Simulation summary

Crystal	System	Method	Remark	Breaking O-Si bond distance at the TS [Å]	Magnitude of the imaginary vibrational wavenumber at the saddle point, slab kept rigid [1/cm]	net adsorbate charge at the transition state from Bader analysis [e]	Zero-point vibrational energy correction to the forward reaction barrier [eV]
elementary step *SiOC(CH3)(CHC(CH3)(O)) → *acac + *Si over Rh(100)	acac: acetylacetonate	rev-vdW-DF2	the barrier may be too low, as DFT didn't follow the whole path	2.58	33	0.25	-0.02